Calculated properties

InAlNSb [Pmm2] by MACE-MPA-0 (machine-learned potential) (remark: doubtful: it relaxed to a cell whose proportions differ from the given one's by over 8%) → volume per atom 20.8 Å³ per atom
Ru<sub>2</sub>N [I4<sub>1</sub>/amd] by PET-OMAD-S (machine-learned potential) → volume per atom 11.0 Å³ per atom